Simulation summary

compound	symmetry	case	method	remark	result
Ti2Ge	I4/mmm	-	DFT-PBEsol	-	near-Fermi-level density of states (DOS, window half-width ≈ 0.2 eV) 0.680 states/eV per atom; mean Fermi velocity ⟨vF⟩ 2.256 10⁵ m/s; direction-averaged Drude plasma frequency 2.584 eV; ħω_p,ab 2.211 eV; intraband plasma energy for polarisation parallel to the c axis 3.201 eV; direction-averaged ρλ 21.68 10⁻¹⁶ Ω m²
AgAuInAlS2Se2	C2	-	hybrid DFT (HSE06)	-	crystallographic density Dx 5.667 g/cm^3; mean NN distance 2.392 Å; length of lattice vector a 8.183 Å; unit-cell parameter b 11.36 Å; cell length c 5.785 Å; ∠(a, c) of the conventional cell 133.2 °
Ba4Cu2AsP	P2/m	cell parameters taken from Ba4Au2AsP	hybrid DFT (HSE06)	-	computed E_gap 1.12 eV
ZrAl2	P6/mmm	-	DFT (r2SCAN)	-	near-Fermi-level density of states (DOS, window half-width ≈ 0.2 eV) 0.357 states/eV per atom; mean Fermi velocity ⟨vF⟩ 6.845 10⁵ m/s
ZrV2CuN	P4/mmm	-	DFT (r2SCAN)	-	crystallographic density Dx 6.698 g/cm^3; mean NN distance 2.160 Å; length of lattice vector a 3.886 Å; cell length c 4.443 Å; average distance from the V site to its 2 nearest neighbors 1.943 Å
CdLaCuGa2	I-4m2	-	DFT (r2SCAN)	-	V/N 20.4 Å³ per atom
V3Mn6Al2Ga	Immm	-	DFT (r2SCAN)	doubtful	crystallographic density Dx 6.046 g/cm^3; mean NN distance 2.619 Å; length of lattice vector a 4.279 Å; unit-cell parameter b 6.060 Å; cell length c 12.84 Å; mean Ga–neighbor distance (8 nearest neighbors) 2.623 Å
PbSn2ZnS4	Cm	-3% equibiaxial strain in (100)	DFT-PBEsol	-	V/N 23.4 Å³ per atom